With HSE06 on r2SCAN geometries, we obtain for a Zn atom (bonded to 5 O; 3.50 Å from the defect) at interstitial H (charge -1; as H on metal; nearest metals Ga at 1.7 Å, Zn at 1.8 Å, Ga at 2.2 Å, Zn at 3.0 Å and Ga at 3.1 Å) in non-crystalline Ga-Zn oxide of metal composition Ga:Zn = 2:1 (remark: such values missed their lab check; a learned potential made the glass; usually not the lowest form at this charge) a ⁶⁷Zn quadrupolar coupling constant C_Q of 23.2 MHz. Calculations on (K,Ta)-substituted perovskite BaTiO₃ with 2 K_Ba and 2 Ta_Ti in a 8-f.u. cell (Cm (No. 8), single SQS cell at zero stress, a ≤ b ≤ c in the pseudocubic setting) with PBEsol on r2SCAN+rVV10 geometries (remark: not checked against measurements) yield an average a-axis dynamical effective charge of potassium of 1.19 e, an average Born effective charge of K along the b axis of 1.19 e, a mean K Born charge Z* parallel to the c axis of 1.19 e, an average a-axis dynamical effective charge of barium of 2.75 e, an average Born effective charge of Ba along the b axis of 2.75 e and a mean Ba Born charge Z* parallel to the c axis of 2.82 e.